- VNbCN (space group C2/m): PBEsol+DMFT largest lasting magnetic moment of any d shell in the paramagnetic regime 0.185 μ_B, largest instantaneous d-shell magnetic moment 1.776 μ_B, mass enhancement m*/m 1.247
- Cr<sub>4</sub>AlN<sub>3</sub> (space group P6<sub>3</sub>/mmc): PBEsol+DMFT largest lasting magnetic moment of any d shell in the paramagnetic regime 2.763 μ_B, largest instantaneous d-shell magnetic moment 3.027 μ_B